HSE06 hybrid DFT run on CaHgO₂(112̄0) [P6₃/mmc], 3.6 Å thin film finished: calculated electronic band gap = 4.51 eV
r2SCAN meta-GGA run on GeO₂(110) [C2/m], 11.3 Å thin film finished: calculated electronic band gap = 2.30 eV [observed: bulk GeO2 (rutile, P42/mnm): band gap 4.68 eV]
HISS run on Cd₂OS(010) [Cm], 3.9 Å thin film finished: calculated electronic band gap = 3.53 eV
HSE06 hybrid DFT run on ordered In₀.₈Al₀.₂N [Cm] finished: calculated electronic band gap = 1.14 eV
HISS+SOC run on MgPb₄S₂Se₃(112̄0) [R3m], 4.2 Å thin film (remark: doubtful: the cells may differ in a second way, such as a distortion that only some of them made, so their differences needn't come from the stated change) finished: calculated electronic band gap = 2.45 eV
HISS+SOC run on ordered Cd₀.₂₅Hg₀.₅Zn₀.₂₅S(100) [I4̄2m], 8.6 Å thin film finished: calculated electronic band gap = 2.29 eV
HSE06 hybrid DFT run on AgCaLaSe₃(001) [P2₁/m], 17.9 Å thin film finished: calculated electronic band gap = 1.70 eV
HISS run on BeZnTe2 [Cm], (010) surface, 4.1 Å film finished: calculated electronic band gap = 3.69 eV
r²SCAN+D3(BJ) run on ordered TiS₀.₅Te₁.₅ [Pm] finished: calculated electronic band gap = 0.00 eV
HSE06 hybrid DFT run on Co₂Fe₃Ni₂Ru [Fmm2] finished: calculated electronic band gap = 0.00 eV
DFT (PBEsol) run on Ti2Ta2Zn [Fmmm], (100) surface, 6.9 Å film finished: calculated electronic band gap = 0.00 eV
HISS run on Co₄Ga₃Mg(112̄0) [R3̄m], 6.1 Å thin film finished: calculated electronic band gap = 0.00 eV
r2SCAN meta-GGA run on Br₅Fr₄Tl [I4] finished: calculated electronic band gap = 4.33 eV
HSE06 hybrid DFT run on Nb5Sn [Cmmm], (100) surface, 6.9 Å film finished: calculated electronic band gap = 0.00 eV
BEEF-vdW run on Cu₆InSn(112̄0) [P6̄m2], 13.6 Å thin film finished: calculated electronic band gap = 0.00 eV
N12 run on ordered Cd₀.₆Zn₀.₄S₀.₆Te₀.₄(100) [I4̄m2], 6.3 Å thin film finished: calculated electronic band gap = 1.15 eV